Simulation summary

At the HISS level, VPt₂S₆ (R3̄) (collinear AFM, moments changing sign from one (0001) plane to the next) (remark: doubtful: it includes the strain energy of another functional's geometry) shows a total energy referenced to the ferromagnetically initialised calculation of -29.65 meV per V atom.

According to r²SCAN, VHfS4 (I-4) (spins alternating (001) planes) (remark: doubtful: it includes the strain energy of another functional's geometry) has a total energy referenced to the ferromagnetically initialised calculation of 22.76 meV per V atom.